Calculated properties

Within MACE-MPA-0 (machine-learned potential), CaAuGa6 (P4/mmm) (+3% biaxial strain in the (001) plane) is found to have an energy relative to the unstrained cell of 5.940 meV/atom and a mean in-plane stress, positive in tension of 1.573 GPa.